Computed values

[RPBE//rev-vdW-DF2] H2O* → OH* + H* on Ru(10-15) with 2.4 Me-amd per nm², 1.69 nm² cell, Me-amd: N,N'-dimethylacetamidinate (remark: any barrier to entering the layer is left out): energy of the transition state relative to the gas-phase reactant = 0.62 eV